Q: What does PBEsol on r²SCAN geometries give for Ir solute in tungsten hemicarbide (W$_2$C) (P$\bar{3}$1m, no. 162) (Δμ$_i$ ≤ 0 and vacancy E$_f$ ≥ 0 as the only bounds on the rich limits, no limits from other compounds) (remark: the same calculation in r2SCAN missed its lab check)?
A: The equilibrium activation energy for diffusion by the W vacancy mechanism, relative to its most stable site (W-rich limit) is 4.35 eV and the C-rich equilibrium activation enthalpy of diffusion via V_W, with its most stable site as the zero of energy is 4.25 eV.